Calculated properties

We ran r²SCAN on the (11-20) surface plane of LiCa7Mg15GaO24 (P3m1, trigonal) and found that its surface energy is 1.53 J/m².
We ran r2SCAN+U ΔSCF, scaled to measurement on the potassium yttrium hydride K3YH6 (P21/c, monoclinic) and found that its estimated energy of Ce³⁺'s lowest 4f-5d absorption is 2.19 eV.
We ran r²SCAN on CsLa6Ta11WO40 (P-1, triclinic) and found that its density is 6.25 g/cm³, its energy above competing phases is 127 meV/atom and its cohesive energy is 7.14 eV/atom.
We ran r²SCAN on the magnesium palladium silicide Mg2Pd5Si (Pbam, orthorhombic) and found that its volume is 14.6 Å³ per atom.
When BaCa4Pt2In (C2/m) is calculated with r²SCAN, the density is 5.61 g/cm³, the energy above competing phases is 26 meV/atom, the cohesive energy is 3.76 eV/atom and the states at Fermi level is 0.42 per eV per atom.
We ran r2SCAN+rVV10 on PbSn4O10 (P42/mnm) and found that its formation energy is -1.76 eV per atom.
When potassium trithiostannate (Pnma, orthorhombic) is calculated with r²SCAN, the density is 2.81 g/cm³, the energy above competing phases is 34 meV/atom and the cohesive energy is 3.35 eV/atom.
When Tl2CdZnF6 (P2/c) is calculated with r2SCAN+rVV10, the magnetic moment is 0.00 μB per atom.